Q: What does r2SCAN+rVV10 with HSE06 band edges give for cubic CeO2 (111) contacted by cubic Ca (111) (remark: this method failed a lab check: a barrier's change between two metals on one substrate)?
A: The electron barrier height is 0.657 eV and the hole barrier height is 2.82 eV.

Q: What does r2SCAN+rVV10 with HSE06 band edges give for P4/mmm BaNb4O6(001) on F-43m ZnSe(110) (remark: this method failed a lab check: a barrier's change between two metals on one substrate)?
A: The electron barrier height is 0.760 eV and the hole barrier height is 1.58 eV.